Computed values

Crystal & Space group & Theory & Ionisation energy by G0W0 [eV] & Electron affinity by G0W0 at the most stable face [eV] \\
\hline
(01-12) rhombohedral TlInF6 surface & R-3, rhombohedral & band alignment in G0W0 (on r2SCAN's bands) & 11.21 & 5.02 \\